r2SCAN ΔSCF on r2SCAN+rVV10 geometries predicts that a Zr atom (in C11H24N3Zr, which has no bond to the surface; bonded to 3 N and 5 C) of reacted ZrCp(NMe2)3 (turned into C11H24N3Zr (with H from the slab, with no bond to the surface)) on Ru(0001), with a full layer of H in fcc hollows (coverage 0.99 per nm²) (remark: not checked against measurements; other products may be lower; less sure for a transition metal in a compound) has an initial-state part of the Zr 3d5/2 shift (relative to Zr bonded to 3 N and 5 C in gaseous ZrCp(NMe2)3, after adding the adsorbate-free surface's work function) of 2.82 eV.

r2SCAN ΔSCF on r2SCAN+rVV10 geometries predicts that a Zr atom (bonded to 4 Cl, and to 3 O of the surface) of intact adsorbed ZrCl4 on bare α-Al2O3(0001) (coverage 0.73 per nm²) (remark: not checked against measurements; less sure for a transition metal in a compound) has an initial-state part of the Zr 3d5/2 shift (relative to Zr bonded to 4 Cl in gaseous ZrCl4) of -0.20 eV.